Simulation summary

[GGA-PBEsol] SrHOBr (P6₃mc, No. 186): volume = 19.5 A^3/atom